DFT results

Crystal	Space group	Case	Theory	Remark	Result
BiSbSe3	-	sheet, +1% biaxial strain in its plane	PBE	-	calculated VBM–CBM gap 0.48 eV
NiCo$_2$RuSi$_8$	No. 160	+0.75% (0001) biaxial strain	PBE	doubtful	E$_{strained}$ − E$_{unstrained}$ 1.365 meV/atom